Simulation summary

DFT-r2SCAN run on Al substituting for Cu at the Σ5 (210)[001] symmetric tilt grain boundary in fcc Cu, one Al atom per 0.14 nm² of boundary, pulled along its normal at 0 K with the lateral lattice held, 30-site bicrystal 3.6 Å across at its narrowest with boundaries 12 Å apart (remark: not checked against measurements; usually a few % past an instability) finished: σ_ideal (peak normal tensile stress) = 19.5 GPa
DFT-PBEsol run on (112)[1-10] symmetric tilt grain boundary in C11b MoSi2, bicrystal model of 42 sites under tension normal to the boundary plane, in-plane strain held at zero, 0 K, min. width 4.5 Å, boundary-to-boundary distance 14 Å, 450 eV basis cutoff (remark: not checked against measurements; usually a few % past an instability) finished: σ_ideal (peak normal tensile stress) = 27.0 GPa
DFT-r2SCAN run on ZrSi2 in Cmcm, C49 structure, axes c < a < b, in tension along [100], other stresses relaxed (remark: this method missed its lab check; in r2SCAN an instability sets in before the peak) finished: ideal tensile strength (first maximum of the true stress) = 25.0 GPa, ideal strength normalized by Young's modulus = 0.122
RPBE run on germanium in Fd-3m, #227, ordered alloy with Se substituting for 1 of 16 Ge atoms, electrically neutral F-43m cell of Ge15Se, tensile test along [111], fully relaxed apart from the imposed strain (remark: not checked against measurements; earlier instabilities weren't tested) finished: ideal tensile strength (first maximum of the true stress) = 7.58 GPa, critical engineering strain ε_c at peak tensile stress = 18.2 %, relative change in ideal tensile strength (ITS) compared with the undoped material = -30.5 %
DFT-PBEsol run on dititanium nitride in P42/mnm, #136, anti-rutile-type structure, in tension along [100], other stresses relaxed (remark: the same calculation in r2SCAN missed its lab check) finished: ideal tensile strength (first maximum of the true stress) = 30.8 GPa
RPBE run on HfB2 in P6/mmm, AlB2-type structure, in tension along [10-10], other stresses relaxed (remark: the same calculation in r2SCAN missed its lab check) finished: ideal tensile strength (first maximum of the true stress) = 32.7 GPa
RPBE run on niobium in Im-3m, #229, tensile axis ∥ [111], all other σ_ij = 0 (remark: the same calculation in r2SCAN missed its lab check; in r2SCAN an instability sets in before the peak) finished: ideal tensile strength (first maximum of the true stress) = 26.0 GPa
DFT-r2SCAN run on ZrN in Fm-3m, under a constant hydrostatic pressure of 4 GPa, in tension along [100], other stresses relaxed, stress and strain counted from the hydrostatic state (remark: not checked against measurements; in r2SCAN an instability sets in before the peak) finished: ideal tensile strength (first maximum of the true stress) = 33.1 GPa, critical engineering strain ε_c at peak tensile stress = 12.5 %